{"formula": "antiperovskite Li3OBr", "sg": "Pm-3m", "xc": "HSE06", "calculated bandgap [eV]": 5.88}
{"formula": "PtSrSb", "sg": "P-6m2", "xc": "PBEsol with the coupling to phonons", "electronic heat capacity coefficient γ_el [mJ/(mol K²)]": 5.22}
{"formula": "Ca5MgP4", "sg": "Pmn21", "xc": "r2SCAN+rVV10", "density [g/cm3]": 2.38, "E_compound − E_competing phases [meV per atom]": 37, "cohesive energy E_c [eV per atom]": 3.97}
{"formula": "BIO2F2", "sg": "Cc", "xc": "r2SCAN+D4", "V/N [Å³ per atom]": 13.9}
{"formula": "HfLi2N2", "sg": "P-3m1", "xc": "DD-r2SCANH with spin-orbit coupling", "calculated bandgap [eV]": 3.25}
{"formula": "LiV2O6H", "sg": "P2/c", "xc": "r2SCAN, of the electrons alone, at long wavelengths", "n_max − n_min": 0.354, "refractive index": 2.248}
{"formula": "ScAuGeTe3", "sg": "Cm", "case": "spin-paired calculation", "xc": "r2SCAN+rVV10", "formation enthalpy [eV per atom]": -0.53}
{"formula": "ordered Zr0.5Ti0.5B", "sg": "Amm2", "xc": "r2SCAN", "V/N [Å³ per atom]": 12.1}
{"formula": "AuSb7Te", "sg": "P3m1", "xc": "r2SCAN, for the best-conducting or the mean polarisation", "lowest plasmon energy (best-conducting or mean polarization) [eV]": 16.02}
{"formula": "CaP2O6", "sg": "C2/c", "xc": "r2SCAN", "remark": "without LO-TO splitting", "highest-frequency Γ mode without LO–TO splitting [cm^-1]": 1322}
{"formula": "HgBi2Se2Cl4", "sg": "P21/c", "xc": "r2SCAN", "V/N [Å³ per atom]": 27.3}
{"formula": "InSr2SbO6", "sg": "P21/c", "xc": "DD-r2SCANH with spin-orbit coupling", "smallest vertical gap relative to the band gap E_g, both from DD-r2SCANH [eV]": 0.05}